Calculated properties

Cd4GeSiO8 in P2/m, +1.6% biaxial strain in the (010) plane | GGA-PBEsol (remark: doubtful: two programs disagree under PBEsol) | hole eff. mass (directional harmonic avg.) 1.728 m₀
cubic BaSiO3 in Pm-3m, No. 221, on the lattice of SrSiO3 | MS2 | hole eff. mass (directional harmonic avg.) 0.661 m₀
cubic LiLuNiSi in F-43m, No. 216 | GGA-PBEsol | hole eff. mass (directional harmonic avg.) 0.349 m₀ | modulus of rigidity (Hill average) 63.58 GPa | aggregate Young's modulus Y (VRH) 160.5 GPa | elastic modulus C11 191.7 GPa | elastic modulus C12 72.61 GPa
ZrP2O6F2 in P-3m1 | LDA (remark: doubtful) | hole eff. mass (directional harmonic avg.) 2.130 m₀
monoclinic C18H16O4S2 in P2_1/c, No. 14 | HSE06+D3 (remark: doubtful) | hole eff. mass (directional harmonic avg.) 4.397 m₀
cubic Ca2ScNbO6 in Fm-3m, No. 225 | LAK | hole eff. mass (directional harmonic avg.) 1.335 m₀
β-Bi2O3 | r²SCAN (remark: doubtful) | hole eff. mass (directional harmonic avg.) 2.362 m₀
cubic Kr in Fm-3m, No. 225 | rVV10 (remark: doubtful) | hole eff. mass (directional harmonic avg.) 1.591 m₀
BiPb2TaO6 in I4/m | r²SCAN | hole eff. mass (directional harmonic avg.) 0.449 m₀
FeGa3 in P42/mnm, +6.75% shear strain between [100] and [001] | r²SCAN (remark: doubtful) | hole eff. mass (directional harmonic avg.) 0.811 m₀
tetragonal Pb2SnZrO6 in P4/mmm, No. 123 | r²SCAN (remark: doubtful) | hole eff. mass (directional harmonic avg.) 1.642 m₀
Mg3HgZnTe5 in R3m | r²SCAN | hole eff. mass (directional harmonic avg.) 0.269 m₀
ScHfNO2 in Imma, at 2.5 GPa | GGA-PBEsol | hole eff. mass (directional harmonic avg.) 0.289 m₀
tetragonal SrAl2ZrO6 in P4/mmm, No. 123 | GGA-PBEsol | hole eff. mass (directional harmonic avg.) 0.793 m₀
monoclinic ordered PbSe0.6Te0.4 in C2/m, No. 12, at 1.5 GPa | GGA-PBEsol (remark: doubtful: the gap is so narrow that the bands may be inverted) | hole eff. mass (directional harmonic avg.) 0.094 m₀
orthorhombic HfO2 in Pmn2_1, No. 31, +3.38% shear strain between [100] and [010] | HSE06 (remark: doubtful) | hole eff. mass (directional harmonic avg.) 2.975 m₀